Computed values

LuFeTe3 (space group Pm-3m), on the lattice of LaFeTe3 by LDA (remark: doubtful) -> magnetization M 0.39 μB per atom
orthorhombic FePdB (space group Ima2, orthorhombic) by PBE -> magnetization M 0.80 μB per atom
hexagonal RbYMn2O6 (space group P-6m2, hexagonal) by PBE -> magnetization M 0.60 μB per atom
Pd3Co3GeSi2 (space group P-6) by r2SCAN+rVV10 -> magnetization M 0.39 μB per atom
VSn3S8 (space group P2/m), -1.5% uniaxial strain along [100] by LDA -> magnetization M 0.06 μB per atom
brownmillerite-type Sr2MnAlO5 by r²SCAN -> magnetization M 0.44 μB per atom
rhombohedral Li2CoMn3O8 (space group R-3m, rhombohedral), +3% axial strain in the [11-20] direction by PBE -> magnetization M 0.57 μB per atom
orthorhombic MnNiSSe (space group Pmc2_1, orthorhombic), +1% axial strain in the [100] direction by PBEsol -> magnetization M 0.75 μB per atom
tetragonal HfMoS4 (space group P-4m2, tetragonal) by PBEsol (remark: doubtful) -> magnetization M 0.30 μB per atom
monoclinic Hf2TiCrN4 (space group P2/m, monoclinic) by PBEsol -> magnetization M 0.13 μB per atom
tetragonal PrBi2O4Cl (space group P4/mmm, tetragonal) by PBE+U -> magnetization M 0.25 μB per atom
monoclinic vanadium dichloride (VCl2) (space group C2/m, monoclinic), shear strain of +1.5% between the [010] and [001] directions by PBE+D3(BJ) -> magnetization M 0.00 μB per atom
tetragonal YBaCuFeO5 (space group P4mm, tetragonal), ε_biax = -1.2% in the (001) plane by PBEsol -> magnetization M 0.48 μB per atom
tetragonal NaGdGa6 (space group P4/mmm, tetragonal) by PW91 -> magnetization M 0.88 μB per atom
orthorhombic YVO3 (space group Imma, orthorhombic), -1% axial strain in the [010] direction by PBE -> magnetization M 0.40 μB per atom
Ca2CrOF6 (space group Cc) by PBE+U -> magnetization M 0.20 μB per atom
orthorhombic Ru2CoCu (space group Pmm2, orthorhombic) by PBEsol -> magnetization M 0.40 μB per atom
cubic Cs2TlFeF6 (space group Fm-3m, cubic) by LDA -> magnetization M 0.50 μB per atom
tetragonal FeCoB2 (space group I-4m2, tetragonal), uniaxially strained by +1% along [100], zero transverse strain by PBEsol -> magnetization M 0.38 μB per atom
hexagonal InZn4VO7 (space group P6_3/mmc, hexagonal) by PBE+U -> magnetization M 0.15 μB per atom
MgMnSeTe (space group Pm), +2% uniaxial strain along [001], other dimensions held by PBE -> magnetization M 0.00 μB per atom
CrNi3 (space group R-3m), -3.6% biaxial strain in the (0001) plane, other dimensions held by PBE -> magnetization M 0.29 μB per atom
Cr7Ag6O14 (space group R-3) by PBE+U -> magnetization M 0.74 μB per atom
Li8VO6 (space group R-3) by PBE+U -> magnetization M 0.07 μB per atom